aqueous species Ba(NO<sub>3</sub>)(H<sub>2</sub>O)<sub>8</sub>⁺, bicapped square antiprismatic, singlet, ligand bound by 2 O; ligand, in any protonation state: nitrate by ωB97M-V/SMD//B3LYP-D4 with 12 explicit outer waters => intrinsic atomic orbital charge summed over the explicit outer waters 0.32 e
tungsten film strained to the in-plane lattice constant of bare MgO(100), 1 ML by r2SCAN+rVV10 => surface work function 5.18 eV, shortest bond from the contact layer to a substrate O atom 2.15 Å, net atomic charge from Bader analysis, per first-layer atom -0.10 e, magnitude of the Hirshfeld spin moment per top-layer atom 0.00 μB, ε<sub>d</sub> − E<sub>F</sub> (top layer) -0.05 eV
amorphous In-Ga-Zn oxide (In:Ga:Zn = 2:1:1), Zn atom (bonded to 3 O; 3.93 Å from the defect) at interstitial H (charge +1; as a hydroxyl; nearest metals Zn at 2.4 Å, Ga at 2.5 Å, In at 2.6 Å, In at 2.7 Å and In at 2.7 Å) by r²SCAN (remark: such values missed their lab check; a learned potential made the glass) => ⁶⁷Zn NMR quadrupolar coupling parameter C_Q 54.9 MHz, quadrupolar asymmetry parameter η<sub>Q</sub> 0.13
monoclinic HfO2 (P21/c), Te on O's site, on the O site with 4 Hf neighbours at a mean 2.20 Å, net spin 1 μB at charge +3 and 0 μB at charge +2, in a metastable form at charge +2 by DD-r2SCAN (remark: it has rearranged away from the named sites; one charge is never the lowest (negative U); such values missed their lab check) => emission linewidth at 0 K for electron capture by the +3 charge state 0.56 eV